Simulation summary

Compound & Symmetry & Case & Functional & Remark & net magnetic moment μ [μ_B/atom] \\
\hline
RbCrS$_{2}$ & C2/c & using the RbCrSe$_{2}$ cell parameters & r2SCANh & - & 0.00 \\
Fe$_{2}$Ni & P$\bar{3}$m1 & under biaxial strain of -3% in the (11$\bar{2}$0) plane, other dimensions fixed & DFT (PBEsol) & doubtful & 1.61 \\